Computed values

Calculations on an O atom (bonded to 2 Ga and 1 Zn at 1.83 to 2.00 Å) (the higher in coupling of 2 such) in amorphous GaZnO_x (Ga/Zn = 5/1) (quenched, defect-free, sample ID 5) with r2SCAN with semicore states (remark: such values missed their lab check; a learned potential made the glass) yield an electric quadrupole coupling constant C_Q of the O-17 nucleus of 6.32 MHz.